Calculated properties

crystal & space group & case & method & remark & isotropic ²⁷Al HFCC [MHz] & axial part b of the aluminum-27 hyperfine interaction (A∥ = A$_{iso}$ + 2b) [MHz] \\
\hline
wurtzite AlN & P63mc & Ge on Al's site next to Li on Al's site, charge 0, spin 1/2, about Cs symmetry, nucleus: Al with 4 N at 1.89 to 1.90 Å, 2.82 Å from the atom with the most spin & PBEsol on HSE06 geometries & the isotropic part lacks core polarization & 7.00 & 0.44 \\